1. ordered Li3Ba0.5Ca1.5PN4 (space group P-3m1, trigonal): an estimate of Ce³⁺'s light (r2SCAN+U ΔSCF and a learned potential's force constants) (remark: in a strongly distorted host) Ce(III) luminescence Stokes shift (est.) 0.45 eV, estimated PL linewidth of each Ce(III) doublet component at room temperature 288 meV
2. orthorhombic bismuth orthoniobate: the study of doping limits (r2SCAN, against HSE06's band edges) n-type dopability limit below the conduction-band minimum (CBM) 0.86 eV, Fermi-level limit for hole doping, measured upward from the top of the valence band 1.46 eV